Calculated properties

## PdTbGe (space group Imm2)
DFT (r2SCAN) results
average volume per atom: 19.5 Å3/atom

## GaRuMg (space group Pmmm)
DFT (r2SCAN) results
magnitude of the Ru quadrupole coupling constant: 115 MHz
highest-frequency Ru NQR line: 31.4 MHz
zz component of the Ga electric-field-gradient tensor in its principal axis system: 15.5 ×10²¹ V/m²
quadrupole asymmetry parameter for gallium: 0.87
magnitude of the Ga quadrupole coupling constant: 64.3 MHz
highest-frequency Ga NQR line: 35.9 MHz

## TaCr2 (space group P63/mmc)
DFT (r2SCAN) results
density of states at the Fermi energy including spin-orbit interaction: 0.79 per eV per atom
E<sub>coh</sub> with spin-orbit coupling: 4.76 eV per atom

## Cu<sub>6</sub>Ni<sub>6</sub>Sc (space group Immm)
DFT (r2SCAN) results
ε<sub>2</sub>^inter(0.5 eV): 92
ε<sub>2</sub>^inter(0.75 eV): 59
ε<sub>2</sub>^inter(1 eV): 40
ε<sub>2</sub>^inter(1.25 eV): 31
ε<sub>2</sub>^inter(1.5 eV): 28
ε<sub>2</sub>^inter(2 eV): 19

## KFrTe<sub>4</sub> (space group P4/mmm)
hybrid DFT (HSE06) results
calculated band-gap energy: 0.00 eV

## VBeCsTe<sub>3</sub> (space group P2<sub>1</sub>/m)
r2SCAN+rVV10 results
ΔE<sub>f</sub>: -0.72 eV per atom

## TiBaTl<sub>2</sub>F<sub>8</sub> (space group P2/m)
hybrid DFT (HSE06) results
calculated band-gap energy: 4.05 eV

## IrIn6Bi2 (space group Amm2)
r2SCAN+rVV10 results
mean atoms-in-molecules (AIM) basin volume for Ir: 23.8 Å3
mean atoms-in-molecules (AIM) basin volume for In: 23.0 Å3
mean atoms-in-molecules (AIM) basin volume for Bi: 33.1 Å3

## Fe<sub>6</sub>TiSi<sub>5</sub> (space group Immm)
DFT (r2SCAN) results
first-neighbor distance r(Fe–Si): 2.35 Å
first-neighbor distance r(Ti–Fe): 2.42 Å

## BiCuEu (space group P6<sub>3</sub>/mmc)
r2SCAN+rVV10 results
zz component of the Eu electric-field-gradient tensor in its principal axis system: -0.30 ×10²¹ V/m²
quadrupole asymmetry parameter for europium: 0.00
magnitude of the Eu quadrupole coupling constant: 6.58 MHz
highest-frequency Eu NQR line: 1.97 MHz
zz component of the Cu electric-field-gradient tensor in its principal axis system: 5.50 ×10²¹ V/m²
quadrupole asymmetry parameter for copper: 0.00

## Sc5Co2Sb (space group I4/mcm)
DFT (r2SCAN) results
bulk resistivity times mean free path along the axis where the product is largest: 38.2 ×10⁻¹⁶ Ω m²
charge-current spin polarization P<sub>j</sub>: -5 %

## GaZn<sub>2</sub>Au<sub>4</sub>Sr<sub>2</sub> (space group I4/mmm)
DFT (r2SCAN) results
first-neighbor distance r(Au–Ga): 2.60 Å
first-neighbor distance r(Au–Zn): 2.68 Å
first-neighbor distance r(Sr–Au): 3.22 Å

## K5PaO5 (space group C2/m)
r2SCAN shifted to the HSE06 gap results
zero-frequency electronic refractive index: 1.72
high-frequency relative permittivity: 2.97
refractive index at a wavelength of 589 nm: 1.76
optical birefringence (λ → ∞): 0.044
optical birefringence at 589 nm: 0.046
V-number: 31

## Hf3NbV8 (space group R3m)
DFT (r2SCAN) results
elastic stiffness C11: 129 GPa
elastic stiffness C12: 119 GPa
elastic stiffness C13: 99.5 GPa
elastic stiffness C33: 154 GPa
elastic stiffness C44: 2.2 GPa
elastic stiffness C14: 3.3 GPa

## Bi2MgS4 (space group C2/m)
DFT (r2SCAN) results
K/G: 2.41
longitudinal wave velocity: 3.03 km/s
shear sound velocity: 1.56 km/s
average sound velocity: 1.75 km/s
Θ<sub>D</sub>: 180 K
lower limit of lattice thermal conductivity: 0.41 W m⁻¹ K⁻¹

## ordered Pd<sub>2</sub>Sb<sub>0.5</sub>As<sub>0.5</sub> (space group Cmc2<sub>1</sub>), Mössbauer signal from 121Sb nuclei
DFT (r2SCAN) results
isomer shift (IS) at the Sb site relative to InSb: 0.89 mm/s
quadrupole coupling eQV_zz at the Sb site: 3.35 mm/s
zz component of the Sb electric-field-gradient tensor in its principal axis system: -7.64 ×10²¹ V/m²
quadrupole asymmetry parameter for antimony: 0.91